First-principles data

Task: estimate the ωB97M-V//r²SCAN+rVV10 result for the reaction Hf(py)* + pyridine(g) → Hf(py)2* (py = pyridine) at a top Hf atom (originally bonded to 4 O and 3 Cl) on Cl-terminated ($\bar{1}$11) surface of monoclinic HfO$_2$ with 9.2 Cl atoms per nm² (A = 1.31 nm² per surface cell) (remark: not checked against measurements; a state may be metastable; crowded by its periodic images; includes the strain of a crowded layer; may include a rearrangement of the surface).
Answer: reaction energy of the ligand's uptake -0.99 eV

Q: What does rev-vdW-DF2//r²SCAN+rVV10 give for the reaction Al* + F* + HI(g) → AlI* + HF(g) at a top Al atom (originally bonded to 2 O and 2 F) on non-crystalline Al$_2$O$_3$ with 7.2 F atoms per square nanometre (A = 1.11 nm² per surface cell) (remark: not checked against measurements; one patch of a glass that a learned potential made; the surface is metastable, as it has a lower form)?
A: The reaction energy of the ligand's uptake is 0.38 eV.